Task: estimate the DFT-r2SCAN result for a Fe(Al) center in Ga7AlAs8 [#216] (chemically ordered alloy).
Answer: Bader charge of the Fe atom in charge state 0 0.84 e and Bader charge of the Fe atom in charge state -1 0.73 e